Compound  Symmetry  Functional  Hill shear modulus [GPa]  Isotropic Young's modulus in the Voigt–Reuss–Hill (VRH) scheme [GPa]
Ga2Al2As3Sb  C2  GFN1-xTB (tight binding)  24.92  65.80